Computed values

* rhombohedral Sc2SnO (R-3m): r2SCAN+D3(BJ)-ATM density of electronic states g(E) within roughly 0.2 eV on either side of the Fermi level 0.454 states/eV per atom, avg. Fermi velocity vF 5.185 10⁵ m/s
* orthorhombic TiNiGe (Pnma): HSE12s calculated energy gap 0.00 eV
* monoclinic Ag2PbBr4 (C2/m), -0.75% biaxial strain in the (010) plane: GFN1-xTB (tight binding) (remark: doubtful: it relaxed to a cell whose proportions differ from the given one's by over 8%) strain energy per atom 0.355 meV/atom, mean in-plane normal stress in the tension-positive convention -0.256 GPa
* tetragonal Ti3Co2Ga (P4/mmm): DFT-LDA mean atomic volume 13.1 A^3/atom
* orthorhombic La2Cu4Zn2GaSn (C222): r2SCAN meta-GGA formation energy per atom -0.35 eV/atom
* BaSrSc4S4Se4 (C222), at 4 GPa: DFT (PBEsol) lowest optical phonon frequency at Γ (imaginary shown as negative) -62.19 1/cm
* orthorhombic B2NP (Pmc21), +3.6% biaxial strain in the (001) plane, other dimensions held: r2SCAN meta-GGA ⟨dNN⟩ 1.740 Å, minimum distance from P to its nearest neighbors 1.939 Å, distance from P to its farthest first-shell neighbor 2.023 Å
* cubic CaLaAuGa (F-43m): DFT-LDA density of electronic states g(E) within roughly 0.2 eV on either side of the Fermi level 0.639 states/eV per atom, avg. Fermi velocity vF 4.752 10⁵ m/s
* monoclinic Hg4Se2STe (Pm): DFT (PBEsol) mean distance between the mercury site and the 4 closest atoms 2.674 Å
* rhombohedral YZrAs2 (R-3m), on the lattice of YZrP2: HSE06 hybrid DFT calculated energy gap 0.00 eV
* tetragonal Ca3AlN3 (P4/mmm): WC (remark: without LO-TO splitting) maximum zone-center phonon frequency (no LO-TO splitting) 940 1/cm
* ZrTiTa2Si2 (P4mm): WC (remark: doubtful: it includes the strain energy of another functional's geometry) formation energy per atom -0.62 eV/atom
* rock salt magnesium selenide (Fm-3m), +4.5% biaxial strain in the (110) plane: PBEsol on HSE06 bands+SOC μn (directional avg., T = 300 K) 103.1 cm²/(V s), electron mobility (strain-plane average, 300 K) 103.4 cm²/(V s), electron mobility perpendicular to the strained plane at room temperature 102.5 cm²/(V s), hole mobility μh at room temperature (averaged over directions) 29.55 cm²/(V s), hole mobility at room temperature averaged over directions in the strained plane 13.39 cm²/(V s), hole mobility perpendicular to the strained plane at room temperature 61.88 cm²/(V s)
* monoclinic Cu2CdSnSeS3 (Cm): r2SCAN+D3(BJ)+SOC (remark: doubtful: the gap is so narrow that the bands may be inverted) electron effective mass m* 0.07 m_e
* B3 zinc monoxide: rigid-ion Morse (force field) maximum phonon frequency at Γ (simulation cell) 667.4 1/cm
* RuN2 (Pnnm), +1.5% uniaxial strain along [001]: r2SCAN meta-GGA mean atomic volume 9.1 A^3/atom